Crystal	Space group	Method	Directional harmonic mean hole mass ⟨1/mh*⟩⁻¹ [m₀]	Mixing enthalpy with respect to C2221 SnSiO₄ and C2221 GeSiO₄ [meV per atom]
SnGeSi₂O₈	#5	DFT-PBEsol	3.443	0.722